Computed values

r²SCAN predicts that V_Te^{0} in Ba2 Si1 Te4 [P21/m, monoclinic] has a change of the net moment by a vacancy of 0.00 μB.
r²SCAN predicts that V_Ga^{0} in Ga2 N3 Ti5 [R-3m, rhombohedral] has a change of the net moment by a vacancy of 0.00 μB.
r²SCAN+D4 predicts that V_S^{0} in Bi3 S6 Sb1 [P21/m, monoclinic] has a change of the net moment by a vacancy of 0.00 μB.
r²SCAN gives V_N^{0} in wurtzite GaN a change of the net moment by a vacancy of 0.00 μB.
r²SCAN predicts that a neutral Te vacancy in Y2SiTe [I41/amd] has a change of the net moment by a vacancy of 0.00 μB.
r²SCAN predicts that V_Mg^{0} in As1 Mg2 N3 [Cmc21, orthorhombic] has a change of the net moment by a vacancy of 0.00 μB.
r²SCAN predicts that V_La^{0} in hexagonal La2O3 has a change of the net moment by a vacancy of 1 μB.
r²SCAN predicts that V_Cu^{0} in ordered Cu2Te0.5Se2.5 [Pmmn, orthorhombic] has a change of the net moment by a vacancy of 0.00 μB.
r²SCAN gives V_Al^{0} in Al3 Ge2 Pt1 Y3 [P-62m, hexagonal] a change of the net moment by a vacancy of 0.00 μB.
r²SCAN predicts that V_S^{0} in Ba2 Ge1 S4 [P21/m, monoclinic] has a change of the net moment by a vacancy of 0.00 μB.
r²SCAN+U predicts that V_O^{0} in Cr1 Fe1 Mg1 O4 [Imma, orthorhombic] has a change of the net moment by a vacancy of -2 μB.
r²SCAN gives V_Se^{0} in Ca2 Se4 Sn1 [Pnma, orthorhombic] a change of the net moment by a vacancy of 0.00 μB.
r²SCAN gives a neutral N vacancy in Nb3GaN [Cmcm] a change of the net moment by a vacancy of 0.00 μB.
r²SCAN gives a neutral O vacancy in NiGaCrO4 [P4122] a change of the net moment by a vacancy of 0.00 μB.
r²SCAN gives V_O^{0} in palmierite-type Ba3Nb2O8 a change of the net moment by a vacancy of 0.00 μB.
r²SCAN gives V_Zn^{0} in Gd2 Ge3 Zn6 [P-62m, hexagonal] a change of the net moment by a vacancy of 0.01 μB.
r²SCAN+U gives V_Mn^{0} in hübnerite (MnWO4) a change of the net moment by a vacancy of 7 μB.
r²SCAN+rVV10 gives V_Te^{0} in Sb3 Tb4 Te1 [Pm-3m, cubic] (remark: 4f moments left out) a change of the net moment by a vacancy of 0.00 μB.
HSE06 gives a neutral O vacancy in MgGeTeO6 [P-31c] a change of the net moment by a vacancy of 0.00 μB.
r²SCAN predicts that V_N^{0} in Hf5 N3 Ta1 [C2/m, monoclinic] has a change of the net moment by a vacancy of 0.00 μB.
r²SCAN gives V_U^{0} in hexagonal UPt3 a change of the net moment by a vacancy of -4.01 μB.
r²SCAN+rVV10 predicts that V_O^{0} in Ag1 C2 O2 [P21/c, monoclinic] has a change of the net moment by a vacancy of 0.00 μB.
r²SCAN gives V_Sn^{0} in Pt2 Sn1 [Pnma, orthorhombic] a change of the net moment by a vacancy of 0.00 μB.
r²SCAN gives V_Bi^{0} in Bi1 Ga1 O4 [Cmmm, orthorhombic] a change of the net moment by a vacancy of 5.06 μB.
r²SCAN+rVV10 gives V_Se^{0} in Ag1 Sc1 Se2 [P212121, orthorhombic] a change of the net moment by a vacancy of 0.00 μB.
r²SCAN+U gives a neutral O vacancy in Pb5Zr2Ti3O15 [Pmm2] a change of the net moment by a vacancy of 0.00 μB.
r²SCAN predicts that a neutral O vacancy in Cu6GaO8 [Fm-3m] has a change of the net moment by a vacancy of -0.07 μB.
r²SCAN+rVV10 predicts that V_Te^{0} in Ag1 In1 Se1 Te1 [I212121, orthorhombic] has a change of the net moment by a vacancy of 0.00 μB.
r²SCAN+rVV10 gives V_Te^{0} in Cu2 Ge1 Te3 [Imm2, orthorhombic] a change of the net moment by a vacancy of 0.00 μB.
r²SCAN gives V_S^{0} in S1 Zn1 Zr3 [Cmcm, orthorhombic] a change of the net moment by a vacancy of 0.00 μB.
r²SCAN gives V_N^{0} in ordered Ga0.25Al0.75N [Pm, monoclinic] a change of the net moment by a vacancy of 1 μB.
r²SCAN+rVV10 predicts that V_Zn^{0} in Cd2 Se3 Zn1 [Imm2, orthorhombic] has a change of the net moment by a vacancy of 0.00 μB.